Calculated properties

With LAK, we obtain for SnPbSi4C5Ge (Cm) (remark: doubtful: it includes the strain energy of another functional's geometry) an energy of mixing from Sn2Si4C5Ge and Pb2Si4C5Ge in the Cm structure of 4.942 meV/atom.